DFT results

Compound	System	Method	Remark	Migration barrier of the interstitial N (along [-101]) [eV]	Migration barrier of the interstitial N (along [1-21]) [eV]
N diffusion along the coincidence interface of Cu(111) with N-terminated WC-type TaN(0001)	matched at 4:3 surface cells, rotated by 30°, TaN strained by -0.6% and -0.6%	RPBE	the same calculation in r2SCAN missed its lab check; an idealized interface	0.91	0.91